First-principles data

TiAl3-type TaGa3
functional: DFT-PBEsol
ω_log: 15.4 meV
electron–phonon coupling constant times mean square phonon energy: 52 meV²

ordered Sr3Mg0.5Cd0.5 in #123
functional: DFT-PBEsol
ω_log: 8.8 meV
electron–phonon coupling constant times mean square phonon energy: 23 meV²

Tc2RuC in P-6m2
functional: DFT-r2SCAN
ω_log: 30.4 meV
r2SCAN London penetration depth λL in the clean limit: 37 nm
ξ0 (clean limit, r2SCAN): 605 nm
r2SCAN superconducting gap anisotropy on the Fermi surface: 33 %
r2SCAN-calculated λ × mean-squared phonon energy: 649 meV²

LaRhIn5 in #123
functional: DFT-PBEsol
ω_log: 11.4 meV
electron–phonon coupling constant times mean square phonon energy: 43 meV²

ScSe in P63/mmc
functional: DFT-PBEsol
ω_log: 18.1 meV
electron–phonon coupling constant times mean square phonon energy: 151 meV²

YPd2Sn in Fm-3m
functional: DFT-PBEsol
ω_log: 4.6 meV
London magnetic penetration depth of the defect-free crystal: 69 nm
clean-limit coherence length: 51 nm
superconducting gap variation over the Fermi surface: 56 %
electron–phonon coupling constant times mean square phonon energy: 61 meV²

L10 ZrHg
functional: DFT-PBEsol
ω_log: 11.5 meV
London magnetic penetration depth of the defect-free crystal: 42 nm
clean-limit coherence length: 693 nm
electron–phonon coupling constant times mean square phonon energy: 98 meV²
depairing critical current density in the clean limit: 8 MA/cm²

cubic perovskite CaPdH3
functional: DFT-PBEsol
ω_log: 68.4 meV
electron–phonon coupling constant times mean square phonon energy: 2250 meV²

Li2AuGe in #216
functional: DFT-PBEsol
ω_log: 11.9 meV
London magnetic penetration depth of the defect-free crystal: 35 nm
clean-limit coherence length: 1493 nm
electron–phonon coupling constant times mean square phonon energy: 198 meV²

Ca2AgSi3 in #69
functional: DFT-r2SCAN
ω_log: 20.1 meV
r2SCAN-calculated λ × mean-squared phonon energy: 103 meV²

shandite-type Pd3Pb2Se2
functional: DFT-PBEsol
ω_log: 7.0 meV
London magnetic penetration depth of the defect-free crystal: 104 nm
clean-limit coherence length: 123 nm
superconducting gap variation over the Fermi surface: 47 %
electron–phonon coupling constant times mean square phonon energy: 75 meV²

tetragonal YC2 in I4/mmm
functional: DFT-r2SCAN
ω_log: 24.7 meV
r2SCAN London penetration depth λL in the clean limit: 35 nm
ξ0 (clean limit, r2SCAN): 285 nm
r2SCAN superconducting gap anisotropy on the Fermi surface: 22 %
r2SCAN-calculated λ × mean-squared phonon energy: 1181 meV²